Calculated properties

## orthorhombic Hg2BeSSe2 in Imm2
PET-OMAD-S (machine-learned potential) results
bulk modulus: 61 GPa

## rhombohedral titanium in R-3m, +1.6% uniaxial strain along [1-100]
LAK results
density of states within about 0.2 eV of the Fermi level: 1.030 states/eV per atom
mean Fermi velocity: 3.060 10⁵ m/s

## Nb2VN3 in Cm, +1.2% uniaxial strain along [100]
TPSS results
density of states within about 0.4 eV of the Fermi level: 0.282 states/eV per atom

## MnAl in Pm-3m, +1.5% uniaxial strain along [111]
DFT-LDA results
magnetic moment: 0.88 μB/atom

## trigonal Pb2KRbAs2 in P3m1
HSE results
volume: 34.7 Å³/atom

## tetragonal Au8TaSc in P4/m
r²SCAN results
lattice constant a: 6.550 Å
lattice constant c: 4.070 Å
density: 17.13 g/cm³
mean distance to the nearest neighbour: 2.850 Å

## cubic HgAgF3 in Pm-3m
DFT-LDA results
formation energy: -1.27 eV/atom

## orthorhombic NiCo3Ca2Si4 in C222, on the lattice of Yb2Co3NiSi4
r²SCAN results
density of states within about 0.2 eV of the Fermi level: 0.469 states/eV per atom